DFT results

Within r²SCAN, an O atom (neighbours Ga at 1.88 Å (which has 4 O), In at 2.17 Å (5 O), In at 2.19 Å (6 O), In at 2.29 Å (6 O)) in amorphous In-Ga oxide (In:Ga = 3:1) (defect-free, quenched sample 5) (remark: not checked against measurements; a learned potential made the glass) is found to have an initial-state O 1s binding-energy shift (relative to its element's mean in the defect-free film) of 0.55 eV.
Within r²SCAN, an O atom (bonded to 1 In, 1 Ga and 1 Zn; 3.42 Å from the defect) at interstitial H (charge +1; as a hydroxyl; nearest metals Zn at 2.4 Å, Ga at 2.7 Å, Zn at 2.8 Å, Ga at 2.8 Å and Zn at 2.9 Å) in amorphous InGaZnO4 of low density (5.53 g/cm³) (remark: not checked against measurements; a learned potential made the glass; without the cell's charged background, about 0.2 eV higher per unit of positive charge; with the core hole its sign may differ) is found to have an initial-state O 1s binding-energy shift (relative to its element's mean in the defect-free film) of -0.10 eV and an initial-state O 1s binding-energy shift (relative to the same atom without the defect) of -0.23 eV.